α-cristobalite SiO2(101) with 4.9 single silanols per nm², band of the skeletal bend at CH bonded to two C and Ir (mixed with the antisymmetric Ir-C stretch of CH bonded to two C and Ir; the lower in wavenumber of 2 such; one mode per cell) at the reacting site after the step O-H* + Ir(EtCp)(cod) → O-Ir(cod)* + EtCpH (cod = 1,5-cyclooctadiene), 1.6 nm² cell / rev-vdW-DF2 (remark: not checked against measurements; the product may have lower forms) / infrared intensity (per cell, field normal to the surface): 0.0 km/mol
clean (001)-oriented monoclinic HfO2 surface, surface Hf atom (bonded to 6 O, and to Cl of the adsorbate; 1.1 Å below the adsorbate-free surface's top heavy atom; one of 2 alike) beside intact adsorbed AlCl3, coverage = 0.95/nm2 / HSE06 ΔSCF on r²SCAN+rVV10 geometries (remark: its lab check passed, but had no case like this; the surface is metastable, as it has a lower form; at best metastable, as a reacted form is lower; less sure for a transition metal in a compound) / core-level Hf 4f7/2 binding-energy shift (relative to the substrate's own line): 0.24 eV